formula	space group	case	functional	remark	result
hexagonal InGaO3	P63/mmc	Gd substituting for In, 1 in 6	r²SCAN	-	net spin moment of the cell 7 μB; largest spin moment on one atom 6.915 μB
As1 Ga4 P3	R3m, No. 160	neutral P antisite on the As site (P_As) (site 1 of 2), 48 atoms per supercell, pure elements as reference	DFT-LDA	doubtful: it includes the strain energy of another functional's geometry	defect formation energy -0.17 eV
Hf2GeN	P63/mmc	C substituting for N, 1 in 8	GGA-PBEsol	-	substitution energy 1.07 eV
Mg4Nb4FeRu3Ni4	P-43m	-	PET-OMat-S (machine-learned potential)	-	bulk modulus 157 GPa
Fe1 Ni1 Zn2	P4/mmm, No. 123	-	GGA-PBEsol	-	energy of formation -0.12 eV/atom
Ti2Co2Pd	P4/mbm	(101) surface, 9.3 Å film	GGA-PBEsol	-	work function 3.96 eV
Ge2 Si5	I-4m2, No. 119	-	DD-RSH-CAM	-	calculated widest gap near the Fermi level 0.891 eV; calculated gap between filled and empty levels 0.891 eV
Cu1 Ni1	C2/m, No. 12	-	GGA-PBEsol	-	shortest distance between two atoms 2.433 Å